According to SevenNet-0 (machine-learned potential), tin monocarbide (space group P6$_3$mc) (+1% biaxial strain in the (0001) plane) has an energy relative to the unstrained structure of 3.353 meV atom⁻¹ and a direction-averaged in-plane stress σ$_{ip}$ (positive for tension) of 3.225 GPa.